Calculated properties

| Formula | Case | Method | Remark | net GPC (Ir, 300 °C) [atoms/nm²] |
|---|---|---|---|---|
| Ir growth on Ir(111) by thermal ALD with Ir(C2H4)2Cp–O2–CH3OH cycles | doses: 10 Pa for 2 s then 100 Pa for 10 s then 100 Pa for 10 s, with 5 s purges | a mean-field microkinetic model on optB88-vdW//rev-vdW-DF2 (worse than guessing on published processes) | this model missed its lab check; the model has no sink for the precursor's carbon, so any that stays limits growth; no growth of Ir, with solid C favoured; that may be false, as this functional puts deposition too far uphill; the cycles swing, perhaps falsely, and their mean is taken | 0.016 |